Within r2SCAN meta-GGA, C_Si at the Σ3 (112)[1$\bar{1}$0] STGB in fluorite-structured CoSi$_2$ (solute at the Si site with the most free volume, 1 atom per 1.04 nm²) (remark: not checked against measurements) is found to have an energy change on moving the solute from a substitutional site in bulk CoSi$_2$ to the segregation site of -0.13 eV.